wurtzite GaN (space group P63mc), Mn on Ga's site next to Sc on Ga's site, charge +2, spin 1, about Cs symmetry, nucleus: Ga with 4 N at 1.92 to 2.06 Å, 3.27 Å from the atom with the most spin, mean of 2 alike
functional: HSE06
remark: the isotropic part lacks core polarization
gallium-69 hyperfine parameter along the principal axis of weakest coupling: 25.4 MHz
⁶⁹Ga A-tensor eigenvalue of intermediate magnitude: 25.4 MHz
principal value of A(⁶⁹Ga) with the greatest magnitude: 29.8 MHz

beta-Ga2O3 (space group C2/m), Ca on Ga's site next to Ge on Ga's site, charge +1, spin 1/2, on the Ga site with 4 O at a mean 1.84 Å and the Ga site with 6 O at a mean 2.00 Å, about C1 symmetry, nucleus: Ga with 6 O at 1.94 to 2.09 Å, 4.4 Å from the atom with the most spin
functional: HSE06
remark: the isotropic part lacks core polarization
gallium-69 hyperfine parameter along the principal axis of weakest coupling: -6.63 MHz
⁶⁹Ga A-tensor eigenvalue of intermediate magnitude: -8.60 MHz
principal value of A(⁶⁹Ga) with the greatest magnitude: -8.86 MHz

zinc-blende GaAs (space group F-43m), interstitial Ti, charge +2, spin 1, about C3v symmetry, nucleus: Ga with 4 As at 2.44 to 2.46 Å, 6.21 Å from the atom with the most spin, mean of 3 alike
functional: HSE06
remark: the isotropic part lacks core polarization
gallium-69 hyperfine parameter along the principal axis of weakest coupling: 3.03 MHz
⁶⁹Ga A-tensor eigenvalue of intermediate magnitude: 3.14 MHz
principal value of A(⁶⁹Ga) with the greatest magnitude: 3.45 MHz